a-Ga-Zn-O (cation ratio Ga:Zn = 1:5), O atom (bonded to 3 Zn at 1.92 to 1.98 Å), undefected host, quenched structure no. 7 by r2SCAN with semicore states (remark: such values missed their lab check; a learned potential made the glass) => quadrupole coupling C_Q of ¹⁷O 3.63 MHz